Simulation summary

PBEsol+D3(BJ) gives barium strontium sulfide (BaSrS3) (I41md) a heat of formation of -1.98 eV/atom.
PBEsol gives TiTaW2 (P-3m1) a heat of formation of -0.04 eV/atom.
SevenNet-0 (machine-learned potential) predicts that an isolated sheet of lanthanum lutetium telluride (LaLu3Te12) has a heat of formation of -0.93 eV/atom.
PET-OMat-S (machine-learned potential) gives magnesium gold titanium germanide (MgAu2TiGe2) (R3m) a heat of formation of -0.32 eV/atom.
PBE gives baddeleyite-type TiO2 a heat of formation of -3.00 eV/atom. Experimentally, TiO2 (phase not stated) has a formation enthalpy of -944.7 kJ/mol (298 K).
MACE-MPA-0 (machine-learned potential) gives scandium niobium oxide (ScNbO4) (I41/a) a heat of formation of -3.13 eV/atom.
WC gives ordered Hf0.5Ti0.5SiO4 (I-4m2) a heat of formation of -3.22 eV/atom.
PBE+D3 predicts that an isolated sheet of As2Se3 (R-3m) (1 layer) has a heat of formation of -0.07 eV/atom.
PBE+D3 predicts that Al2B2N3P (Cm) (remark: doubtful: it includes the strain energy of another functional's geometry) has a heat of formation of -0.67 eV/atom.
PET-OMAD-S (machine-learned potential) gives Cd4P6ICl (C2) a heat of formation of -0.32 eV/atom.
LDA gives Si2N2O (Cmc21) (remark: doubtful: it includes the strain energy of another functional's geometry) a heat of formation of -2.05 eV/atom. Experimentally, it has a formation enthalpy of -925 kJ/mol (sinoite, 298.15 K).
r2SCAN+D4 gives a sheet of In4Se3S (C2/m) (1 layer) (remark: doubtful: it includes the strain energy of another functional's geometry) a heat of formation of -0.64 eV/atom.